With vdW-DF-cx, we obtain for Li2PbSn (P4/mmm) a C44 of 20.24 GPa, an isotropic Poisson ratio (VRH) of 0.315, a polycrystalline longitudinal sound velocity of 2.853 km s⁻¹, a polycrystalline transverse sound velocity of 1.483 km s⁻¹ and a Debye characteristic temperature from elastic data of 177.9 K.
Calculations on CuPt-ordered In2PAs (R3m) with PET-OMat-S+D3(BJ) (machine-learned potential) yield a C44 of 24.71 GPa, an isotropic Poisson ratio (VRH) of 0.294, a calculated Vickers hardness (empirical relation) of 4.212 GPa, a polycrystalline longitudinal sound velocity of 4.311 km s⁻¹, a polycrystalline transverse sound velocity of 2.327 km s⁻¹ and a Debye characteristic temperature from elastic data of 257.6 K.